DFT (LDA) predicts that NbMo2CrN4 (P-3m1) has a near-Fermi-level density of states (DOS, window half-width ≈ 0.2 eV) of 0.430 states/eV per atom. vdW-DF-C09 predicts that NbWN2Cl2 (Cm) (-1.2% biaxial strain in the (100) plane) has a near-Fermi-level density of states (DOS, window half-width ≈ 0.2 eV) of 0.312 states/eV per atom, an elastic strain energy of 5.454 meV/atom and an average in-plane stress (tensile positive) of -5.075 GPa. DFT (LDA) predicts that RhAuPb4 (I422) has a near-Fermi-level density of states (DOS, window half-width ≈ 0.2 eV) of 0.474 states/eV per atom. rSCAN predicts that C40 VSi2 (P6422) has a near-Fermi-level density of states (DOS, window half-width ≈ 0.2 eV) of 0.541 states/eV per atom. DFT-PBE predicts that LiY3Pd2Mg2 (R-3m) has a near-Fermi-level density of states (DOS, window half-width ≈ 0.2 eV) of 0.842 states/eV per atom. DFT-PBEsol predicts that SiC (P6_3/mmc) (-2% uniaxial strain along [11-20]) has a near-Fermi-level density of states (DOS, window half-width ≈ 0.2 eV) of 0.115 states/eV per atom. DFT-PBE predicts that LiCuInS3 (Imm2) (at 3 GPa) has a near-Fermi-level density of states (DOS, window half-width ≈ 0.2 eV) of 0.388 states/eV per atom. PW91 gives Ni2SeO (P4/mmm) a near-Fermi-level density of states (DOS, window half-width ≈ 0.2 eV) of 0.830 states/eV per atom, a mean magnitude of the group velocity on the Fermi surface of 4.331 10⁵ m/s, a spin polarization near E_F of -21.98 % and a maximum site-projected spin moment of 1.021 Bohr magnetons.